Simulation summary

MgHf2Ga2 (space group No. 127) was studied in r²SCAN, where its unscreened plasma energy of free electrons equals 2.41 eV, its lowest plasmon equals 14.93 eV, its plasmonic quality −ε1/ε2 at 633 nm equals 0.02, its sunlight absorbed by an opaque piece equals 44 %, its daylight through a 10 nm film equals 23 % and its width of hyperbolic range equals 0.00 eV. Within r²SCAN, Pd12Ag6Se (space group No. 148) is found to have an electrons per atom (filled shells, Pd 4d) of 9.4, a band centre from the Fermi level (filled shells, Pd 4d) of -2.14 eV, an electrons per atom (filled shells, Ag 4d) of 9.8, a band centre from the Fermi level (filled shells, Ag 4d) of -4.24 eV, an electrons per atom (filled shells, Se 4p) of 4.1 and a band centre from the Fermi level (filled shells, Se 4p) of -5.18 eV. Within r²SCAN, Ba7Cl2F12 (space group No. 174) is found to have a shear modulus of 24.8 GPa, a Young's modulus of 65.1 GPa, a Poisson ratio of 0.31, a density of 5.12 g/cm³, a hydrostatic bulk modulus of 58.1 GPa and a universal anisotropy index of 0.02. Ca3Ir4Ge4 (space group No. 71) was studied in r²SCAN, where its width of hyperbolic range equals 0.14 eV and its mean interband ε2 from 800 to 2500 nm equals 31. AgPtScO4 (space group No. 74) was studied in r²SCAN, where its mean Bader charge (Ag) equals 0.69 e, its mean Bader charge (Pt) equals 1.53 e, its mean Bader charge (Sc) equals 2.11 e and its mean Bader charge (O) equals -1.08 e. Hf2V2Ru (space group No. 139) was studied in r²SCAN, where its sizes of spin moments (with spin-orbit coupling, V) equals 1.81 μB. Within r2SCAN + SOC, LaSbO4 (space group No. 14) is found to have a valence spin splitting of 0.00 meV, a valence spin splitting coefficient α of 0.00 eV Å, a conduction spin splitting of 0.00 meV and a conduction spin splitting coefficient α of 0.00 eV Å. Within r2SCAN + SOC, NaIBr4 (space group No. 15) is found to have a valence spin splitting of 0.00 meV, a valence spin splitting coefficient α of 0.00 eV Å, a conduction spin splitting of 0.00 meV and a conduction spin splitting coefficient α of 0.00 eV Å.